Simulation summary

According to PET-OMat-S (machine-learned potential), the tetragonal RuCoSi<sub>2</sub> (110) surface (space group P4/mmm, No. 123) (d<sub>slab</sub> = 4.1 Å) has a surface energy of 1.36 J m-2.
According to PBEsol, the (11-20) surface of wurtzite ZnS (space group P63mc) (3.8 Å film) (remark: doubtful: it includes the strain energy of another functional's geometry) has a surface energy of 0.49 J m-2.
At the PET-OMat-S (machine-learned potential) level, the (010) surface of TaNbP2 (space group Pc) (9.4 Å film) shows a surface energy of 2.23 J m-2.
According to SCAN, the (110) surface of SrB6 (space group Pm-3m) (11.9 Å film) (remark: doubtful: it includes the strain energy of another functional's geometry) has a surface energy of 3.09 J m-2.
According to PET-MAD-S 1.6+D3(BJ) (machine-learned potential), the rhombohedral Al<sub>5</sub>PAs<sub>3</sub>Sb (11-20) surface (space group R3m, No. 160) (d<sub>slab</sub> = 8.2 Å) has a surface energy of 0.89 J m-2.
According to r2SCAN, the trigonal Cu<sub>2</sub>InScO<sub>4</sub> (11-20) surface (space group P-3m1, No. 164) (d<sub>slab</sub> = 6.5 Å) has a surface energy of 1.07 J m-2.
According to r2SCAN, the tetragonal GeAs (100) surface (space group I4mm, No. 107) (d<sub>slab</sub> = 5.6 Å) (remark: doubtful: it includes the strain energy of another functional's geometry) has a surface energy of 0.64 J m-2.
According to r2SCAN, the (010) surface of MnCoSi (space group Pnma) (5.3 Å film) (remark: doubtful: it includes the strain energy of another functional's geometry) has a surface energy of 2.27 J m-2.
According to r2SCAN, the monoclinic PtPdMg<sub>2</sub> (010) surface (space group C2/m, No. 12) (d<sub>slab</sub> = 7.5 Å) (remark: doubtful: it includes the strain energy of another functional's geometry) has a surface energy of 1.20 J m-2.
According to r2SCAN, the (100) surface of Cu2As (space group P4/nmm) (3.8 Å film) has a surface energy of 0.77 J m-2.
According to PBEsol, the cubic LiZn (110) surface (space group Pm-3m, No. 221) (d<sub>slab</sub> = 4.3 Å) has a surface energy of 0.63 J m-2.
At the MACE-MPA-0 (machine-learned potential) level, the hexagonal TaP (11-20) surface (space group P-6m2, No. 187) (d<sub>slab</sub> = 9.9 Å) shows a surface energy of 2.01 J m-2.
According to LDA, the EuGe2-type CaSi<sub>2</sub> (11-20) surface (space group P-3m1, No. 164) (d<sub>slab</sub> = 11.6 Å) (remark: doubtful: it includes the strain energy of another functional's geometry) has a surface energy of 1.01 J m-2.
At the PBE level, the (110) surface of β-brass (CuZn) (space group Pm-3m) (8.4 Å film) shows a surface energy of 1.10 J m-2.
According to AM05, the (11-20) surface of CdZnSe2 (space group R3m) (8.3 Å film) (remark: doubtful: it includes the strain energy of another functional's geometry) has a surface energy of 0.30 J m-2.
According to PBE, the (001) surface of AgZr2 (space group I4/mmm) (6.1 Å film) has a surface energy of 2.28 J m-2.
According to r2SCAN, the tetragonal AgInSe<sub>2</sub> (100) surface (space group P4/nmm, No. 129) (d<sub>slab</sub> = 7.8 Å) has a surface energy of 0.41 J m-2.
According to PET-OMat-S (machine-learned potential), the orthorhombic HfSnO<sub>4</sub> (010) surface (space group Cmmm, No. 65) (d<sub>slab</sub> = 13.8 Å) has a surface energy of 1.10 J m-2.
At the PBEsol level, the tetragonal CuAuSn (001) surface (space group I4/mmm, No. 139) (d<sub>slab</sub> = 6.4 Å) shows a surface energy of 0.76 J m-2.
According to MACE-MPA-0 (machine-learned potential), the Fe2P-type Pt<sub>2</sub>Ge (10-10) surface (d<sub>slab</sub> = 11.7 Å) has a surface energy of 1.22 J m-2.
At the MACE-MPA-0 (machine-learned potential) level, the (001) surface of W2MoSi6 (space group Fmmm) (13.6 Å film) shows a surface energy of 1.95 J m-2.
According to r2SCAN, the rhombohedral Al<sub>2</sub>NP (11-20) surface (space group R3m, No. 160) (d<sub>slab</sub> = 3.4 Å) (remark: doubtful: it includes the strain energy of another functional's geometry) has a surface energy of 0.49 J m-2.
At the PET-MAD-S 1.6 (machine-learned potential) level, the monoclinic AgGaSSe (010) surface (space group Cc, No. 9) (d<sub>slab</sub> = 8.2 Å) shows a surface energy of 0.40 J m-2.
At the PBE level, the cubic BN (110) surface (d<sub>slab</sub> = 11.5 Å) shows a surface energy of 2.78 J m-2.